With RPBE//rev-vdW-DF2, we obtain for the MoOCl4 adsorbate on Mo(321) (remark: the same calculation in rev-vdW-DF2 missed its lab check on binding energies) an adsorption free energy in the harmonic approximation at 200 °C and 10 Pa of -3.26 eV, an adsorption free energy in the harmonic approximation at 300 °C and 10 Pa of -2.99 eV and an adsorption free energy in the harmonic approximation at 400 °C and 10 Pa of -2.71 eV.
With DFT-PBEsol, we obtain for a Co cluster of 2 atoms on θ-TaN(0001) with the next N layer fully replaced by NH (remark: an idealized termination; the same calculation in r2SCAN+rVV10 missed its lab check; reactions weren't searched for, so a lower one may exist) an energy difference E(surface bonds broken) − E(lowest intact form) of -1.80 eV.
Calculations on PhEt adsorbed on Ru(0001) (PhEt: ethylbenzene) with rev-vdW-DF2 yield a ΔE_ZPE,ads of -0.08 eV, a net QTAIM charge on the adsorbate of -0.36 e, a work function shift on adsorption at 1 adsorbate per 1.02 nm² of -1.18 eV and a highest adsorbate normal-mode frequency (harmonic approximation) of 3059 cm-1.
With DFT-PBEsol, we obtain for the band of the Ge-H stretch of GeH bonded to Si (one mode per cell) at the reacting site after the step GeH3* → GeH* + H2(g) (at two bonded surface atoms (Si-GeH3 and Si-H)) on otherwise hydrogen-covered silicon (110) face (cell area 1.3 nm²) (remark: the product may have lower forms) a harmonic normal-mode frequency of 1864 cm-1.
With DFT-r2SCAN, we obtain for a Zn atom (bonded to 4 O; 2.53 Å from the defect) at an O vacancy holding two H (charge +2; as one H on metal and a hydroxyl; the missing O was bonded to 1 In and 3 Zn; nearest metals Zn at 1.9 Å, Zn at 2.0 Å, Zn at 2.4 Å, In at 2.6 Å and Ga at 3.1 Å) in amorphous phase of In-Ga-Zn-O with 1:1:4 cation stoichiometry (remark: such values missed their lab check; a learned potential made the glass) a ⁶⁷Zn NQCC (C_Q) of -30.9 MHz and an asymmetry parameter η of the electric field gradient tensor of 0.39.
With DFT (LDA), we obtain for polar orthorhombic (Pca21) Hf0.5Zr0.5O2 with Gd on 12.5% of the cation sites and compensating vacancies on 3.12% of the O sites ((111) film at -2% biaxial strain, one quasi-random Hf14Zr14Gd4O62 cell) (remark: not checked against measurements) an ε_r^S (static, mean) of 23.1, a film k value (static, out-of-plane, fixed strain) of 24.0, an ε_∞ (mean) of 5.19, a clamped static relative permittivity along a (long axis) of 20.1, a constant-strain static dielectric constant, b-axis component of 23.6 and a polar-axis (c) static dielectric constant, strain-clamped of 25.6.
Calculations on the gas-phase reaction InH2Ph → InH + C6H6 with ωB97M-V//PBE0-D3(BJ) (remark: not checked against measurements) yield a 298 K reaction enthalpy of -10.3 kJ mol⁻¹, a Δ_rG (298 K, 1 bar) of -45 kJ mol⁻¹, a Δ_rG (500 K, 1 bar) of -68 kJ mol⁻¹ and a Δ_rG (700 K, 1 bar) of -90 kJ mol⁻¹.
Calculations on an O atom (bonded to 1 Ga and 2 Zn; 2.93 Å from the defect) at an O vacancy (charge 0; the missing O was bonded to 2 Ga and 1 Zn; nearest metals In at 2.1 Å, Zn at 2.1 Å, Ga at 2.2 Å, Ga at 2.9 Å and In at 3.2 Å) in amorphous InGaZnO4 with DFT-r2SCAN (remark: such values missed their lab check; a learned potential made the glass) yield a ¹⁷O C_Q of 5.44 MHz and an asymmetry parameter η of the electric field gradient tensor of 0.67.
Calculations on the gas-phase dissociative electron attachment e⁻ + FeCl2(CO)2 → FeCl(CO)2 + Cl⁻ with ωB97M-V//ωB97X-D3(BJ) (remark: not checked against measurements; a ground state's spin is unsure) yield a thermochemical onset at 0 K of -0.11 eV.
With HSE06 on r²SCAN+rVV10 geometries, we obtain for Zn+Nb co-substituted rocksalt GaN (cation-site fractions: 8.33% Zn, 4.17% Nb) (zero stress, one Ga42Zn4Nb2N48 special quasirandom structure (SQS)) (remark: this method missed its lab check) a calculated energy band gap (counting any defect levels) of 2.02 eV.
With rev-vdW-DF2//r²SCAN+rVV10, we obtain for the reaction O-[C4H12NSi]* + Hf(NMe2)4 → O-Hf(NMe2)3* + [C4H12NSi]NMe2 (Hf(NMe2)4 = tetrakis(dimethylamido)hafnium) at a full inhibitor layer of bis(dimethylamino)dimethylsilane (bound by SiMe2(NMe2)2 + H* → SiC4H12N* + C2H7N; 1.4 per nm²), less one molecule per cell, on Cu2O(100) with 5.6 bridging OH per nm² (a model of copper's native oxide) (1.43 nm² cell) (remark: not checked against measurements) a TS energy relative to separated reactants of 0.58 eV, an activation energy from the adsorbed state of 1.79 eV, a ΔE_rxn (separated reactants → adsorbed products) of 0.26 eV and an overall reaction energy, separated reactants to separated products of -0.44 eV.
With r²SCAN+rVV10, we obtain for the etch step (*O)2SiF2 + HF(g) → (*O)SiF3 + *OH (HF breaking the Si-O back bond; once the site has reacted with 1 HF) on amorphous SiO2 with an OH coverage of 4.1 nm⁻² (initial bond lengths at one Si site: Si–F 1.57 and 1.58 Å, Si–O 1.59 and 1.61 Å, cell area 1.45 nm²) (remark: one patch of a glass that a learned potential made; one site of one small amorphous model; the surface is metastable, as it has a lower form) a silicon-fluorine distance in the transition-state geometry, for the bond that forms of 1.88 angstrom, an oxygen-hydrogen distance in the transition-state geometry, for the bond that forms of 1.19 angstrom, a F-H separation at the saddle point (bond broken in the reaction) of 1.18 angstrom, a Si-O separation at the saddle point (bond broken in the reaction) of 1.74 angstrom and a lower-bound estimate of the imaginary harmonic frequency at the transition state of 805 cm-1.
Calculations on the tantalum hydride TaH2 (Fm-3m) (r2SCAN-relaxed structure) with HSE06 + Boltzmann transport with a constant mean free path (remark: the same calculation in r2SCAN missed its lab check) yield a weak-field ordinary Hall coefficient at 295 K of -1.66 ×10⁻¹⁰ m³/C.
With ωB97X-D3(BJ), we obtain for the transition state for the gas-phase abstraction reaction Ga(CH3)3 + H → Ga(CH2)(CH3)2 + H2 (on the doublet surface) a magnitude of the imaginary vibrational frequency of 1453 cm-1, a net Hirshfeld charge on the first reactant moiety of 0.03 e and an α minus β electron population on the first reactant's atoms of 0.57.
With DFT-r2SCAN, we obtain for N on O's site in HfZrO4 (Pc) (polar orthorhombic phase, Hf and Zr in alternate (001) planes, charge +1, on the O site with 2 Hf at 2.04 to 2.13 Å and 1 Zr at 2.17 Å) (remark: such values missed their lab check) an O 1s E_B(defective) − E_B(pristine) in the initial-state picture for an atom 4.8 Å from the defect centre of 0.24 eV.
With r²SCAN+rVV10 with spin–orbit coupling, we obtain for substitutional N on the Se site in a freestanding puckered SnSe monolayer (remark: an unsure charge correction; such values missed their lab check) a (-/2-) defect level above the top of the valence band of 1.52 eV, a (-/2-) defect level below the bottom of the conduction band of -0.22 eV and an absolute (-1/-2) transition level (vacuum level = 0) of -3.13 eV.